Computed values

Within optB88-vdW, C26H8Br2F14N2O4 (P-1) is found to have a calculated smallest direct gap of 1.786 eV.